Computed values

YPdRhGe2 (space group I-4m2)
functional: HSE06
lowest optical-branch frequency at the BZ center (negative for an imaginary mode): 113.8 cm⁻¹

Li3SbS4 (lithium tetrathioantimonate) (space group P-43m), +1% biaxial strain in the (001) plane
functional: SCAN+rVV10
atomic volume: 21.2 Å³/atom

Ge3CO8 (space group C2)
functional: SevenNet-0 (machine-learned potential)
lowest optical-branch frequency at the BZ center (negative for an imaginary mode): 43.55 cm⁻¹

BeZn5Se6 (space group P3m1)
functional: SOGGA
remark: doubtful: it includes the strain energy of another functional's geometry
formation energy per atom: -0.61 eV/atom